Computed values

an O vacancy with added N near the interface of amorphous La2O3 on amorphous SiO2, 0.5 Å into the amorphous La2O3 from interface 1 by DFT-HSE06 (remark: one site in one model; this method missed its lab check) → (+1/-1) charge transition level above the VBM of amorphous La<sub>2</sub>O<sub>3</sub> 2.00 eV